Computed values

## Pca2_1 ZrO2 (011) slab in vacuum (8 cation layers), polar axis c, 1×2 cell, with 1 × (F⁻ added on the positive face and O replaced by F on the negative face) per 76 Å² cell
r2SCAN+rVV10 results
remark: not checked against measurements
polymorph energy of the bulk from which the slab was cut, measured from the monoclinic (P21/c) bulk: 34.8 meV per cation

## the gas-phase dissociative ionization e⁻ + OsOCl4 → OsOCl3⁺ + Cl + 2 e⁻
r2SCAN-D4//ωB97X-D3(BJ) results
remark: not checked against measurements
thermochemical threshold at 0 K: 11.37 eV

## carbon at the Σ5 (310)[001] symmetric tilt grain boundary in bcc molybdenum, one solute atom per 0.78 nm²
r2SCAN results
remark: this method missed its lab check
impurity segregation energy at the preferred site with respect to an interstitial position in bulk Mo (negative = exothermic): -2.31 eV

## near-interface oxygen vacancy in a-HfO2/a-InGaZnO4, 1.8 Å into the amorphous HfO2 from interface 1, at a site bonded to 3 Hf
HSE06 results
remark: one site in one model; a charge may be bound only by the small cell
total spin magnetization in charge state 0: 0.00 μ_B
smallest Hf-Hf interatomic distance across the vacant site (charge state 0): 3.25 Å

## gaseous La(NH2)2, name: diamidolanthanum
ωB97X-D3(BJ) results
center-to-ligand La-N separation: 2.279 Å
angle N-La-N: 114 deg

## hexagonal La2O3 with a bare (0001) surface, N atom (in C2H6N; bonded to 2 C, and to 2 La of the surface) of the adsorbed product of the step SiMe3(NMe2) → SiMe3* + NMe2*, coverage 0.83 per nm²
HSE06 ΔSCF on r2SCAN+rVV10 geometries results
remark: its lab check passed, but had no case like this; the product may have lower forms; a little less sure, as it converged slowly
N 1s BE (vs. E_vac of the adsorbate-free surface, one-point calibration to experiment): 401.64 eV

## m-ZrO2 (space group P21/c) with substitutional Y at 3.12% and Ga at 3.12% of cation sites plus charge-compensating vacancies at 1.56% of O sites, stress-free, one quasi-random Zr30YGaO63 cell
HSE06 on r2SCAN+rVV10 geometries results
remark: not checked against measurements
top of the occupied states relative to that of the polar Pca2_1 phase, anion-aligned: -0.01 eV
conduction band minimum relative to that of the polar Pca21 phase (aligned at the anions): 0.15 eV

## dried amorphous SiO2, with strained, exposed Si and 1.4 free OH per nm², reaction O-H* + SiMe3(NMe2) → O-SiMe3* + HNMe2 (first ligand exchange), 1.45 nm² cell
HSE06-D3(BJ)//r2SCAN+rVV10 results
remark: r2SCAN+rVV10 missed its lab check on barriers; one patch of a glass that a learned potential made
apparent barrier referenced to separated reactants: -0.46 eV
reverse activation energy from the adsorbed products: 1.14 eV